First-principles data

HSE predicts that BaSrAuSb [F-43m] has an electron effective mass of 0.16 m0.
GGA-PBEsol gives ordered Cd0.6Mg0.4S0.2Te0.8 [R3m] an electron effective mass of 0.10 m0.